Calculated properties

Q: What does r2SCAN ΔSCF on r2SCAN+rVV10 geometries give for an I atom (bonded to 3 Rh of the surface) of reacted TiI4 (split into I3Ti (on Rh) and I (on Rh)) on clean (111) surface of rhodium (areal coverage of 1.01 per square nanometer) (remark: its lab check passed, but had no case like this; other products may be lower)?
A: The core-level I 3d5/2 binding energy (from the Fermi level, calibrated to one measured line) is 619.70 eV.

Q: What does hybrid DFT (HSE06) give for Ti on a Hf site at the (110) twin boundary of monoclinic HfO2 (charge state 0, one solute atom per 1.15 nm²) (remark: not checked against measurements; the cut leaves faces that lie above the crystal's plain ones)?
A: The Rice-Wang change in the work of separation per solute atom (negative if embrittling) (solute left where the cleavage finds it) is -0.34 eV.

Task: estimate the transition-state theory on PBEsol with r2SCAN+rVV10's prefactor result for a Sb monomer on Ag(100) (remark: the same calculation in r2SCAN+rVV10 missed its lab check on barriers).
Answer: rate per path of hopping in the easiest direction (25 °C) 0.070 s⁻¹, rate per path of hopping in the easiest direction (100 °C) 36 s⁻¹, rate per path of hopping in the easiest direction (250 °C) 46000 s⁻¹ and rate per path of hopping in the easiest direction (400 °C) 2.4e+06 s⁻¹

Q: What does ωB97X-D3(BJ) give for gaseous Hf(OMe)4(NMe3) (name: tetramethoxo(trimethylamine)hafnium)?
A: The largest O-Hf-O angle is 118 degrees.

Q: What does DFT (r2SCAN) give for a nearest-neighbor La_Hf–Y_Zr pair in HfZrO4 (HZO) (space group Pc, No. 7) (atomically ordered alloy, global-minimum geometry for each charge state q) (remark: the pair may not be bound; not checked against measurements)?
A: The lowest principal value of the elastic dipole (positive if it expands the crystal) (charge -2, Fermi level at the valence band top) is 22.5 eV, the middle principal value of the elastic dipole (positive if it expands the crystal) (charge -2, Fermi level at the valence band top) is 29.0 eV and the highest principal value of the elastic dipole (positive if it expands the crystal) (charge -2, Fermi level at the valence band top) is 38.9 eV.

Task: estimate the r2SCAN+rVV10 result for a C dangling bond (backed by three C) near the interface of SiO2 on diamond(111) (0.7 Å into the diamond from interface 2, total charge 0, reaction: C• + H2 → C-H + H) (remark: one path at one site in one model; not checked against measurements).
Answer: energy of the initial state relative to the neutral dangling bond alone and H2 in the gas -0.02 eV, energy of the transition state relative to the neutral dangling bond alone and H2 in the gas 0.42 eV, energy of the final state relative to the neutral dangling bond alone and H2 in the gas -0.01 eV and reaction energy from separated reactants to separated products 0.14 eV

Q: What does r2SCAN molecular dynamics give for the recoil ejection of Cu from the surface of initially clean Cu(111) with 13.7 O atoms added per nm² (single MD trajectory, 7.974 eV outward normal recoil of Cu (4 Cu-Cu, 2 Cu-O surface bonds, depth 0.93 Å below the top atom), cell area 0.66 nm², 0 K)?
A: The kinetic energy of the Cu along the normal (at 97.8 fs) is 1.81 eV, the kinetic energy of the Cu along the normal (at 121.79 fs) is 1.29 eV, the kinetic energy of the Cu along the normal (at 148.79 fs) is 1.02 eV and the kinetic energy of the Cu along the normal (at 175.79 fs) is 0.89 eV.

Q: What does LAK on r2SCAN geometries give for Ga-site-doped GaN (P63mc, [Ti]/([Ti]+[Ga]) = 2.78%, N_Ti = 1.2×10²¹ cm⁻³) (periodic charge-neutral dopants, lattice of the undoped crystal from r2SCAN, site point group m, no spin-orbit coupling) (remark: not checked against measurements; another form is close in energy, and other methods may prefer it; dopant states pin the Fermi level, so the carrier count is an estimate)?
A: The Fermi level above the conduction band edge (undoped host with as many electrons in rigid bands) is 0.285 eV and the density of states at the Fermi level (undoped host with as many electrons in rigid bands) is 4.3e+20 per eV per cm³.

Task: estimate the r2SCAN+rVV10 result for the band of the O-H stretch of hydrogen-bonded OH bonded to Hf and Si (one mode per cell) at the reacting site before the step O-HfBr3* + H2O → O-HfBr2(OH)* + HBr (earlier: HfBr4 binds at O-H and loses Br as HBr) on α-cristobalite SiO2(101) slab bearing 4.9 single silanols (≡Si-OH) per square nanometer of surface (supercell cross-section 1.6 nm²).
Answer: mean length of the stretching bonds 0.979 Å, Cartesian force constant between the bond's two atoms (along the bond) 42.4 eV/Å² and hydrogen-bond length from H to O 2.11 Å

Task: estimate the DFT (r2SCAN) result for an H-decorated V_Si near the HfSiO4/Si(001) interface (top interface HfSiO4/Si(001), no. 1, 3.1 Å on the Si side) (remark: one site in one model; its depth differs with its charge; the same calculation in HSE06 missed its lab check).
Answer: transition level above valence band of Si (+1/0) 0.11 eV

Task: estimate the ωB97M-V//ωB97X-D3(BJ) result for the gas-phase ion-pair formation e⁻ + Ga(OH)(Me-amd)2 → Ga(OH)(Me-amd)⁺ + Me-amd⁻ + e⁻ (Me-amd: N,N'-dimethylacetamidinato) (remark: not checked against measurements).
Answer: thermochemical threshold energy at 0 K 7.74 eV

Q: What does TASK give for near-interface Zn_Si in a-SiO2/a-InGaZnO4 (model 2) (a-SiO2 side, 5.7 Å from interface 2, site with 4 O nearest neighbors) (remark: one site in one model; involves a charge at which the stack's own anions bond to each other; not converged with the cell's size; the same calculation in HSE06 missed its lab check)?
A: The transition level above valence band of amorphous InGaZnO4 (0/-1) is 0.42 eV.

Q: What does DFT (r2SCAN) give for an O atom (bonded to 3 Ga; 2.06 Å from the defect) at interstitial H (charge +1; as a hydroxyl; nearest metals Ga at 2.4 Å, Ga at 2.4 Å, Ga at 2.8 Å, Ga at 3.0 Å and Ga at 3.3 Å) in a-Ga2O3 (remark: such values missed their lab check; a learned potential made the glass)?
A: The quadrupole coupling C_Q of ¹⁷O is 5.45 MHz and the field-gradient asymmetry η is 0.44.

Q: What does HISS give for H interstitial close to the Si(110)/SiO2 interface (0.3 Å into the Si from interface 1, bonded to 1 Si at charge +1 and to 1 Si at charge -1, EF at the Si VBM, vs. H2 molecules) (remark: one site in one model; not checked against measurements)?
A: The formation energy (charge +1) is -0.01 eV and the formation energy (charge -1) is 2.39 eV.

Q: What does HSE06 on r2SCAN geometries give for an O atom (bonded to 2 Ga and 1 Zn; 3.00 Å from the defect) at an O vacancy (charge 0; the missing O was bonded to 2 Ga and 1 Zn; nearest metals Ga at 1.5 Å, Ga at 1.7 Å, Ga at 3.5 Å, Ga at 3.6 Å and Zn at 3.6 Å) in amorphous gallium-zinc oxide (1:1 Ga:Zn) (remark: such values missed their lab check; a learned potential made the glass; includes a lasting rearrangement of the glass)?
A: The quadrupole coupling C_Q of ¹⁷O is 4.95 MHz.

Q: What does RPBE on r2SCAN geometries give for Ge impurity in TaN (tantalum nitride) (space group P-6m2, No. 187) (chemical potentials bounded by the elemental phases or spontaneous vacancy formation, competing compounds not considered) (remark: not checked against measurements)?
A: The equilibrium activation energy of diffusion as an interstitial, from its most stable site (Ta-rich) is 8.81 eV and the equilibrium activation energy of diffusion as an interstitial, from its most stable site (N-rich) is 10.70 eV.

Task: estimate the r2SCAN ΔSCF on r2SCAN+rVV10 geometries result for a surface Zn atom (bonded to 3 O, and to N of the adsorbate; 1.0 Å below the adsorbate-free surface's top heavy atom) beside the adsorbed product of the step Hf(NMe2)3* → Hf(NMe2)2* + NMe2* (earlier: Hf(NMe2)4 dissociates at its bond to NMe2) on bare, unpassivated amorphous InGaZnO4 (areal coverage of 0.86 per square nanometer) (remark: its lab check passed, but had no case like this; one small patch, and a learned potential made the glass; the product may have lower forms).
Answer: core-level Zn 2p3/2 binding-energy shift (relative to the substrate's own line) 0.34 eV, initial-state part of the Zn 2p3/2 shift (relative to the substrate's own line) 0.38 eV and final-state (screening) part of the Zn 2p3/2 shift (relative to the substrate's own line) -0.04 eV

Q: What does DFT (r2SCAN) give for cleavage along the (211) plane of ScN (scandium nitride) (space group Fm-3m, No. 225) (cleavage across an interplanar gap of 0.92 Å, exposing Sc and N atoms on each side)?
A: The traction (at a rigid opening of 1.05 Å) is 48.9 GPa, the traction (at a rigid opening of 1.4 Å) is 39.1 GPa, the traction (at a rigid opening of 1.9 Å) is 23.8 GPa, the traction (at a rigid opening of 2.6 Å) is 8.95 GPa and the traction (at a rigid opening of 3.6 Å) is 2.37 GPa.

Task: estimate the r2SCAN+rVV10 on rev-vdW-DF2 geometries result for an ordered monolayer of the carboxylic acid C12H22O2 (R-COOH → RCOO* + ½ H2, R = undec-10-enyl) on (111) face of bare platinum (molecules packed at 3.75 per nm², 1 to a cell) (remark: not checked against measurements).
Answer: reaction energy per molecule (from the uncoated surface and the gas, negative if favourable) -1.16 eV and work function of the uncoated surface 5.84 eV

Task: estimate the r2SCAN on HSE06 geometries result for a nearest-neighbor Ge_Si–Se_Si pair in c-silicon (charge +1, spin 1/2, about C3v symmetry, nucleus: Si with 3 Si at 2.34 to 2.35 Å and 1 Se at 2.51 Å, 4.21 Å from the atom with the most spin, mean of 3 alike) (remark: probably depends on the cell's size; the isotropic part lacks core polarization).
Answer: isotropic ²⁹Si hyperfine coupling a -27.3 MHz and axial ²⁹Si hyperfine coupling b (A∥ = a + 2b) -11.6 MHz

Q: What does r2SCAN+rVV10 give for a free-standing (110) film of 4 cation layers cut from rutile (P42/mnm) SnO2 (2×1 cell, with 2 NH3 taken up on each face per 43 Å² cell) (remark: not checked against measurements)?
A: The mean bond length in cation layer 1 (counted from the surface, mean of both faces) is 2.074 Å and the mean bond length in cation layer 2 (counted from the surface, mean of both faces) is 2.061 Å.

Q: What does r2SCAN ΔSCF on r2SCAN+rVV10 geometries give for a C atom (bonded to 2 H, O and C) of intact adsorbed EtOH on bare 4H-SiC(11-20) (areal coverage of 0.93 per square nanometer) (remark: not checked against measurements; at best metastable, as a reacted form is lower)?
A: The initial-state part of the C 1s shift (relative to C bonded to 2 H, O and C in gaseous EtOH) is 1.68 eV.

Task: estimate the HSE06 (relaxed in HSE06) result for H at an interstitial site in amorphous In-Sn oxide (In:Sn = 5:1 at. ratio) (remark: a learned potential made the glass; not checked against measurements; some of its traps are shallow in r2SCAN, and may ionise in a larger cell).
Answer: standard deviation over sites of the energy as a hydroxyl beside two trapped electrons less that as a hydride (charge -1) 0.50 eV

Task: estimate the r2SCAN+rVV10 result for Mn adatom on a freestanding 2H-MoS2 monolayer (remark: such values missed their lab check).
Answer: transition level above valence band (+2/+1) -0.41 eV, transition level below conduction band (+2/+1) 2.17 eV, transition level relative to the vacuum level (+2/+1) -6.57 eV, transition level above valence band (+1/0) 1.32 eV, transition level below conduction band (+1/0) 0.45 eV and transition level relative to the vacuum level (+1/0) -4.84 eV

Task: estimate the r2SCAN on HSE06 geometries result for Os on Al's site in alpha-Al2O3 (space group R-3c) (charge 0, spin 1/2, about C3 symmetry, nucleus: Al with 6 O at 1.85 to 1.97 Å, 2.81 Å from the atom with the most spin, mean of 3 alike).
Answer: quadrupole coupling eQVzz/h of ²⁷Al -1.71 MHz and net spin on the atom (in its Voronoi cell) 0.001 electrons

Q: What does RPBE//r2SCAN+rVV10 give for the reaction GaCl(g) + NH2* → NH(GaHCl)* (insertion in a surface bond) at a surface Al atom on otherwise H-covered AlN(0001) (H on three top atoms in four, a neighbouring Al bears H, 1.00 nm² cell) (remark: not checked against measurements; the surface rearranged as it relaxed)?
A: The adsorption energy before reaction (negative if bound) is -1.34 eV.

Task: estimate the rev-vdW-DF2//r2SCAN+rVV10 result for the etch step (*Si)GeF3 + HF(g) → *SiH + GeF4(g) (HF breaking the last Ge-Si back bond; once the site has reacted with 2 HF) on H-covered Si0.5Ge0.5(100) surface (2×1, 1 H on each dimer atom) (at the germanium atom originally bound to fluorine at 1.73, 1.75 and 1.75 Å and to silicon at 2.39 Å, with the 2.39 Å bond being cleaved, 1.22 nm² slab model) (remark: r2SCAN+rVV10 missed its lab check on barriers; one random arrangement of the alloy).
Answer: activation barrier (from the adsorbed state) 2.06 eV and transition-state energy (relative to the separated reactants) 1.65 eV

Task: estimate the r2SCAN ΔSCF on r2SCAN+rVV10 geometries result for a Cl atom (bonded to Zr of the surface) of reacted SiMe3Cl (split into C3H9Si (on O) and Cl (on Zr)) on (001) facet of monoclinic-phase ZrO2, fluorinated to 7.5 bridging F per nm² (areal coverage of 0.93 per square nanometer) (remark: its lab check passed, but had no case like this; other products may be lower).
Answer: core-level Cl 2p3/2 binding energy (from the vacuum level of the adsorbate-free surface, calibrated to one measured line) 203.45 eV

Q: What does B3LYP-D4/C-PCM give for SiF3-Si(SiH3)2GeH3 as a SiGe cluster model, Si-Si bond oxidized by HO2⁻(aq) (1 M etchant, +3 explicit H2O, multi-step oxidation) (remark: this method missed its lab check)?
A: The Gibbs energy rise at 25 °C (between the two points that set ωB97M-V's barrier) is 22.5 kJ/mol.

Task: estimate the HSE06 on r2SCAN geometries result for an O atom (bonded to 3 In and 1 Ga; 2.56 Å from the defect) at an O vacancy holding one H (charge -1; as H on metal; the missing O was bonded to 1 In and 2 Ga; nearest metals Ga at 1.7 Å, Ga at 1.9 Å, In at 1.9 Å, In at 3.2 Å and In at 3.3 Å) in amorphous indium-gallium oxide (2:1 In:Ga) (remark: such values missed their lab check; a learned potential made the glass; it may ionize in a larger cell; metals trap two of the electrons, and in HSE06 such forms are almost never as stable as charge +1).
Answer: quadrupole coupling C_Q of ¹⁷O 1.92 MHz

Task: estimate the binary-encounter-Bethe (BEB) theory on G0W0 levels//ωB97X-D3(BJ) result for gaseous Ta(NEt)F3 (name: (ethylimido)trifluorotantalum) (remark: not checked against measurements).
Answer: electron-impact ionization rate coefficient (Maxwellian electrons, kT = 2 eV) 2.2e-16 m³/s, electron-impact ionization rate coefficient (Maxwellian electrons, kT = 3 eV) 2e-15 m³/s, electron-impact ionization rate coefficient (Maxwellian electrons, kT = 5 eV) 1.5e-14 m³/s and electron-impact ionization rate coefficient (Maxwellian electrons, kT = 10 eV) 8.7e-14 m³/s

Q: What does TASK on r2SCAN geometries give for diamond (space group Fd-3m) doped with 3.12 at.% substitutional indium on carbon sites (5.5×10²¹ atoms/cm³) (periodic dopants in charge state q = 0, undoped lattice parameters from r2SCAN, w/o SOC) (remark: not checked against measurements; its carriers are neither clearly free nor bound; the valence band edge is ill-defined)?
A: The computed mean energy of the In p level in the gap (above the valence band edge) is 0.23 eV, the computed bottom of the In p level in the gap (above the valence band edge) is -0.14 eV, the computed top of the In p level in the gap (above the valence band edge) is 0.73 eV, the filling of the In p level in the gap is 100 % and the share on In of the In p level in the gap is 28 %.